Computed values

PBEsol on HSE06 bands predicts that holes in sinoite (disilicon dinitride oxide) has a density of states mass of all valleys at 300 K of 2.7 m_e, an effective density of states at 300 K of 11 ×10¹⁹ per cm³, a modelled Seebeck coefficient at 1e18 per cm3 at 300 K of 570 μV/K, a modelled highest power factor at 300 K of 5.2 μW/(cm K²), an electronic permittivity of 3.10 and a static permittivity of 5.9. PBEsol on HSE06 bands + SOC predicts that holes in cubic Zn4Te3Se [P-43m] has a density of states mass of all valleys at 300 K of 0.76 m_e, an effective density of states at 300 K of 1.7 ×10¹⁹ per cm³, a modelled Seebeck coefficient at 1e18 per cm3 at 300 K of 420 μV/K, a modelled highest power factor at 300 K of 12 μW/(cm K²), an electronic permittivity of 7.30 and a static permittivity of 10.0. PBEsol on HSE06 bands gives electrons in InAl2N3 [Cmc21] a density of states mass of all valleys at 300 K of 0.28 m_e, an effective density of states at 300 K of 0.38 ×10¹⁹ per cm³, a modelled Seebeck coefficient at 1e18 per cm3 at 300 K of -290 μV/K, a modelled highest power factor at 300 K of 9.2 μW/(cm K²), an electronic permittivity of 4.80 and a static permittivity of 9.5. PBEsol on HSE06 bands gives holes in SO3 [P21/c] (remark: At their thermal speed the carriers would travel less than 0.5 nm between collisions, so transport in bands, which the calculation assumes, doesn't hold) a density of states mass of all valleys at 300 K of 4.5 m_e, an effective density of states at 300 K of 24 ×10¹⁹ per cm³, a modelled Seebeck coefficient at 1e18 per cm3 at 300 K of 630 μV/K, a modelled highest power factor at 300 K of 2.4 μW/(cm K²), an electronic permittivity of 2.40 and a static permittivity of 5.2. PBEsol on HSE06 bands gives holes in anatase titanium(IV) oxide (remark: The power factor isn't converged with the carriers' mesh of wavevectors) a density of states mass of all valleys at 300 K of 4.0 m_e, an effective density of states at 300 K of 20 ×10¹⁹ per cm³, a modelled Seebeck coefficient at 1e18 per cm3 at 300 K of 610 μV/K, a modelled highest power factor at 300 K of 16 μW/(cm K²), an electronic permittivity of 5.40 and a static permittivity of 52.6. PBEsol on HSE06 bands + SOC gives holes in hexagonal gallium monotelluride a density of states mass of all valleys at 300 K of 0.32 m_e, an effective density of states at 300 K of 0.46 ×10¹⁹ per cm³, a modelled Seebeck coefficient at 1e18 per cm3 at 300 K of 320 μV/K, a modelled highest power factor at 300 K of 11 μW/(cm K²), an electronic permittivity of 8.50 and a static permittivity of 10.3. PBEsol on HSE06 bands gives holes in hexagonal MgMoN2 [P6_3/mmc] a density of states mass of all valleys at 300 K of 0.47 m_e, an effective density of states at 300 K of 0.82 ×10¹⁹ per cm³, a modelled Seebeck coefficient at 1e18 per cm3 at 300 K of 340 μV/K, a modelled highest power factor at 300 K of 19 μW/(cm K²), an electronic permittivity of 10.6 and a static permittivity of 14.7. PBEsol on HSE06 bands gives electrons in rock-salt MgSe [Fm-3m] a density of states mass of all valleys at 300 K of 0.62 m_e, an effective density of states at 300 K of 1.2 ×10¹⁹ per cm³, a modelled Seebeck coefficient at 1e18 per cm3 at 300 K of -380 μV/K, a modelled highest power factor at 300 K of 9.0 μW/(cm K²), an electronic permittivity of 6.00 and a static permittivity of 18.0. PBEsol on HSE06 bands + SOC predicts that electron carriers in 1T-hafnium(IV) selenide [P-3m1] (remark: The power factor isn't converged with the carriers' mesh of wavevectors) has a density of states mass of all valleys at 300 K of 1.7 m_e, an effective density of states at 300 K of 5.5 ×10¹⁹ per cm³, a modelled Seebeck coefficient at 1e18 per cm3 at 300 K of -520 μV/K, a modelled highest power factor at 300 K of 12 μW/(cm K²), an electronic permittivity of 10.4 and a static permittivity of 46.5. PBEsol on HSE06 bands predicts that electron carriers in cadmium tin diphosphide chalcopyrite has a density of states mass of all valleys at 300 K of 0.089 m_e, an effective density of states at 300 K of 0.067 ×10¹⁹ per cm³, a modelled Seebeck coefficient at 1e18 per cm3 at 300 K of -160 μV/K, a modelled highest power factor at 300 K of 18 μW/(cm K²), an electronic permittivity of 10.1 and a static permittivity of 12.7. PBEsol on HSE06 bands + SOC predicts that holes in MgCd3Te4 [P-43m] has a density of states mass of all valleys at 300 K of 0.95 m_e, an effective density of states at 300 K of 2.3 ×10¹⁹ per cm³, a modelled Seebeck coefficient at 1e18 per cm3 at 300 K of 470 μV/K, a modelled highest power factor at 300 K of 12 μW/(cm K²), an electronic permittivity of 6.50 and a static permittivity of 9.3. PBEsol on HSE06 bands + SOC predicts that electron carriers in AlSb (aluminium antimonide) (remark: The power factor isn't converged with the carriers' mesh of wavevectors) has a density of states mass of all valleys at 300 K of 1.3 m_e, an effective density of states at 300 K of 3.9 ×10¹⁹ per cm³, a modelled Seebeck coefficient at 1e18 per cm3 at 300 K of -460 μV/K, a modelled highest power factor at 300 K of 48 μW/(cm K²), an electronic permittivity of 10.5 and a static permittivity of 11.8.